YPS (Pnma)
functional: the Bethe-Salpeter equation for an X-ray absorption spectrum (on r2SCAN's bands)
cross-section at the first peak of the P K edge by the Bethe-Salpeter equation: 0.34 Mb

BaAg2Au3 (Cmcm)
functional: DFT (r2SCAN)
bulk modulus: 61 GPa

α-antimony telluride
functional: r2SCAN+D4
net moment: 0.00 μB per atom

MgZn2Se3 (magnesium zinc selenide) (Cmc21)
functional: HSE06 with spin-orbit coupling where it matters, over all directions
mean electron mass: 0.17 electron masses

Ge3TeSe2 (P3m1)
functional: optB86b-vdW
calculated least direct gap: 0.50 eV

AgCuCdSiTe4 (I-4)
functional: DFT (r2SCAN)
lattice thermal conductivity in its best direction at 300 K by the Boltzmann equation in r2SCAN: 2.20 W/(m K)

Pt2AgGa intermetallic (P4/mmm)
functional: DFT (r2SCAN)
volume: 15.4 Å³ per atom

RbSc5Te8 (rubidium scandium telluride) (C2/m)
functional: r2SCAN+rVV10
density: 5.03 g/cm³
energy above competing phases: -6 meV/atom
cohesive energy: 4.46 eV/atom

antimony trisulfide (Sb2S3) (R-3m), (0001) face
functional: r2SCAN+rVV10
surface energy: 0.15 J/m²

Al3BN4 (P1), spin-unpolarized
functional: hybrid DFT (HSE06)
volume: 9.7 Å³ per atom

ordered BeTe0.75Se0.25 (P-43m)
functional: hybrid DFT (HSE06)
calculated least direct gap: 2.68 eV

antiperovskite Y3InC(1 1 0)
functional: DFT (r2SCAN)
surface energy: 1.40 J/m²

ordered Mg0.5Zn0.5Te(1 1 0) (I-42d)
functional: r2SCAN+rVV10
surface energy: 0.45 J/m²

ordered Ti2Ga0.5Al2.5 (P4/m)
functional: DFT (r2SCAN)
volume: 15.8 Å³ per atom

BaAg2SnS4 (barium silver tin sulfide) (I222)
functional: DD-RSH-CAM with spin-orbit coupling
calculated excess of the least direct gap over the band gap by DD-RSH-CAM: 0.63 eV

AuSi (gold silicide) (Imma)
functional: r2SCAN+rVV10
energy of formation: 0.12 eV per atom

Bi2GeO5 (Cmc21)
functional: a fit to the RPA's screening (on r2SCAN's bands)
inverse range of the screening: 1.33 Å⁻¹

Hf4Os5Al intermetallic (P4/mmm), (1 0 5) face
functional: DFT (r2SCAN)
surface energy: 2.84 J/m²

Ba3HfTa4O15 (barium hafnium tantalum oxide) (Pc)
functional: DFT (r2SCAN)
energy of formation: -3.36 eV per atom

Pb3TiO5 (P21)
functional: DFT (r2SCAN)
energy of formation: -1.94 eV per atom

AuCrO4 (gold chromium oxide) (P-1), temperature: 300, grain: 50, mass of: Au, mass: 52.0
functional: Boltzmann equation in r2SCAN+U, with Au's mass set to 52
remark: without scattering by spins
lattice thermal conductivity along b at 300 K by the Boltzmann equation in r2SCAN+U, with one element's mass changed: 12.31 W/(m K)
lattice thermal conductivity along c at 300 K by the Boltzmann equation in r2SCAN+U, with one element's mass changed: 10.66 W/(m K)
mean lattice thermal conductivity in grains of 50 nm at 300 K by the Boltzmann equation in r2SCAN+U, with one element's mass changed: 6.17 W/(m K)

1T-titanium ditelluride
functional: DFT (r2SCAN)
phonon-limited resistivity at 300 K along the best direction in r2SCAN: 62.54 μΩ cm
ratio of the highest to the lowest resistivity by direction in r2SCAN: 7.57
phonon-limited resistivity at 77 K by Ziman's formula in r2SCAN: 15.24 μΩ cm
rise of the phonon-limited resistivity with temperature at 300 K in r2SCAN: 0.354 % per K
Drude lifetime of the electrons at 300 K in r2SCAN: 9.8 fs
plasma energy in r2SCAN: 2.38 eV

Al8SiO14(0 1 2) (Pmc21)
functional: DFT (r2SCAN)
remark: may be polar
surface energy: 1.59 J/m²

PbSc2Te4 (Pnma)
functional: G0W0@r2SCAN (with r2SCAN's spin-orbit coupling added)
calculated least direct gap by G0W0 with spin-orbit coupling: 1.50 eV
calculated excess of the least direct gap over the band gap by G0W0 with spin-orbit coupling: 0.32 eV